Simulation summary

Q: What does PET-MAD-S 1.6 (machine-learned potential) give for strontium gold bismuth antimonide (Sr4Au4BiSb) (P4/m, tetragonal)?
A: The formation enthalpy is -0.84 eV/atom.

Task: estimate the r²SCAN result for the Va_Nb (q = 0) defect (site 2 of 3) in calcium niobium oxide (CaNb3O8) (Cm, monoclinic) (36 atoms per supercell, pure elements as reference).
Answer: energy of formation 8.43 eV

Task: estimate the r²SCAN result for a neutral In vacancy (site 2 of 3) in ScCu4In3O8 (P2/m) (32-atom cell).
Answer: avg. 1NN radial relaxation around the defect (+ outward, − inward) 0.195 Å and largest host-atom relaxation distance 0.317 Å

Task: estimate the HSE06 result for the (11-20) surface plane of strontium ruthenium aluminum oxide (SrRuAlO6) (P312, trigonal) (d_slab = 10.0 Å) (remark: doubtful: it includes the strain energy of another functional's geometry).
Answer: surface energy per unit area 0.49 J/m²

Q: What does HISS give for the (110) surface plane of lanthanum dititanate (La2Ti2O7) (C2/m, monoclinic) (d_slab = 11.6 Å)?
A: The theoretical energy gap is 6.15 eV.
In experiments on bulk La2Ti2O7 (monoclinic perovskite, P21), the band gap is 3.8 eV.

Task: estimate the PET-OMat-S (machine-learned potential) result for the (100) surface plane of RhPt2Zn intermetallic (I4/mmm, tetragonal) (d_slab = 5.8 Å).
Answer: surface energy per unit area 1.77 J/m²

Q: What does PBEsol give for the Va_Ta (q = 0) defect (site 1 of 2) in Ta3NbCo12 intermetallic (Cmmm, orthorhombic) (calculated in a cell of 32 atoms)?
A: The avg. 1NN radial relaxation around the defect (+ outward, − inward) is -0.104 Å and the largest host-atom relaxation distance is 0.109 Å.

Q: What does MACE-MPA-0+D3(BJ) (machine-learned potential) give for a neutral Cs vacancy (5-fold site) in Cs2BeO2 (C2/m) (30-atom cell, from the pure elements)?
A: The energy of formation is 1.94 eV.

Q: What does HSE06 give for the (111) surface plane of iron arsenide (Fe3As) (Pm-3m, cubic) (d_slab = 6.2 Å) (remark: doubtful)?
A: The vacuum work function is 4.36 eV.

Task: estimate the optB88-vdW result for AuSnBi2 (Pmmn) (remark: doubtful: it includes the strain energy of another functional's geometry).
Answer: formation enthalpy 0.07 eV/atom

Task: estimate the BEEF-vdW result for the Te_Mg defect in dimagnesium silicate (Mg2SiO4) (Fd-3m, cubic) (1 of 8 replaced) (remark: doubtful: it includes the strain energy of another functional's geometry).
Answer: substitutional energy 7.88 eV

Task: estimate the PET-OMat-S (machine-learned potential) result for the Pb_In defect in InGa3P3Sb (Pm, monoclinic) (1 of 4 replaced).
Answer: substitutional energy 1.17 eV